First-principles data

As measured, CaWO4 (I41/a) has a formation enthalpy of -387 kcal/mol (298 K). At the r2SCAN meta-GGA level, CaWO4 (space group P2/c) shows a formation energy per atom of -2.84 eV/atom.
At the r2SCAN meta-GGA level, S2 Se3 (space group Cc) shows a n (E ∥ b) of 1.994, a refractive index n for polarisation along θ = 51° from z, φ = 180° from x of 2.344 and a refractive index n for polarisation along θ = 39° from z, φ = 0° from x of 2.548.
At the r2SCAN meta-GGA level, Hf3SiO8 (space group I-42m) shows a formation energy per atom of -3.57 eV/atom.
At the r²SCAN+rVV10 and r²SCAN level, Au3NbTe2Se2 (space group Cmm2) (remark: signs depend on the cell's orientation) shows a piezoelectric charge constant (d15) of -10.4 pC/N, a piezoelectric charge constant (d24) of 11.7 pC/N, a piezoelectric charge constant (d31) of -2.9 pC/N, a piezoelectric charge constant (d32) of 3.3 pC/N and a piezoelectric charge constant (d33) of 0.3 pC/N.
According to r²SCAN + SOC, mobile electrons in pseudowollastonite-type strontium metasilicate has a 600 K Seebeck coefficient when doped to 1e+18 carriers per cubic centimeter of -487 μV/K, a 600 K Seebeck coefficient when doped to 1e+19 carriers per cubic centimeter of -292 μV/K and a 600 K Seebeck coefficient when doped to 1e+20 carriers per cubic centimeter of -120 μV/K.
According to r2SCAN meta-GGA, La1 O12 Sb5 (space group R-3m) has a gravimetric heat capacity at constant volume (298 K) of 0.362 J g⁻¹ K⁻¹.
At the r²SCAN + SOC level, holes in KAuF6 (space group R-3m) (remark: The holes are so heavy that they may hop rather than move in bands, which the calculation assumes) shows a 300 K Seebeck coefficient when doped to 1e+18 carriers per cubic centimeter of 825 μV/K, a 300 K Seebeck coefficient when doped to 1e+19 carriers per cubic centimeter of 627 μV/K, a 300 K Seebeck coefficient when doped to 1e+20 carriers per cubic centimeter of 428 μV/K and a 300 K Seebeck coefficient when doped to 1e+21 carriers per cubic centimeter of 227 μV/K.
At the r²SCAN+rVV10 level, As2 Hg1 Na4 (space group R-3m) shows a single-axis rms displacement u_rms (Na, 298 K) of 0.163 Å, a single-axis rms displacement u_rms (Hg, 298 K) of 0.144 Å and a single-axis rms displacement u_rms (As, 298 K) of 0.130 Å.